Computed values

r²SCAN gives MgRuP2 [R3m] (at 3 GPa) a density of states within about 0.2 eV of the Fermi level of 0.810 states/eV per atom and a mean Fermi velocity of 3.562 10⁵ m/s.